We ran r2SCAN meta-GGA on a Ge monovacancy in the vicinity of the Si0.75Ge0.25(110)/SiO2 interface with Si0.75Ge0.25 epitaxially strained to Si (2.8 Å into the Si0.75Ge0.25 from interface 1, site bonded to 4 Si) (remark: one site in one model; a nearby site is lower; a lower state of another sort isn't counted; includes a wider rearrangement of the stack; not converged with the cell's size; the same calculation in HSE06 missed its lab check) and found that its defect effective U parameter centered on charge state 0 is 0.80 eV and its defect effective U parameter centered on charge state -1 is 0.41 eV.